DFT results

With r²SCAN+rVV10, we obtain for an adsorbed Sb 3-mer on O-modified Ru(0001) (2×2 adlayer, θ = 1/4, hcp threefold sites) (most stable cluster geometry obtained, surface reaction not included) (remark: this method missed its lab check; rests on an intact structure that is metastable against reacting with the surface; the slab's magnetism may be an artefact) a detachment energy of one atom to an isolated adatom of 0.12 eV.
With DFT (PBEsol), we obtain for a 3-atom Fe cluster on hydroxylated monoclinic HfO2(-111), with 2.3 terminal OH and 2.3 bridging OH per nm² (lowest form found, unreacted with the surface) (remark: the same calculation in r2SCAN+rVV10 missed its lab check; may include a change of the surface itself; rests on an intact structure that is metastable against reacting with the surface) a detachment energy of one atom to an isolated adatom of 1.73 eV.
With r²SCAN+rVV10, we obtain for Co_5 on clean Si(100)-p(2×2) with buckled dimers (most stable cluster geometry obtained, surface reaction not included) (remark: this method missed its lab check; an atom lies within the surface; may include a change of the surface itself; the intact adatom is only metastable; rests on an intact structure that is metastable against reacting with the surface) a detachment energy of one atom to an isolated adatom of 0.29 eV.
With DFT (PBEsol), we obtain for Fe5 cluster on freestanding monolayer MoS2 with one in 16 top S atoms missing (most stable cluster geometry obtained, surface reaction not included) (remark: the same calculation in r2SCAN+rVV10 missed its lab check; each separated part has a vacancy of its own; rests on an intact structure that is metastable against reacting with the surface) a detachment energy of one atom to an isolated adatom of 0.11 eV and an energy cost of dividing into two surface-bound clusters with 3 and 2 atoms of 0.21 eV.
With rev-vdW-DF2, we obtain for a 3-atom Al nanocluster on β-Si3N4(10-10) whose surface holds 4.5 NH2 and 4.5 NH per nm² (most stable cluster geometry obtained, surface reaction not included) (remark: the same calculation in r2SCAN+rVV10 missed its lab check; may include a change of the surface itself; an atom lies within the surface; the flat form isn't level) a detachment energy of one atom to an isolated adatom of 1.69 eV.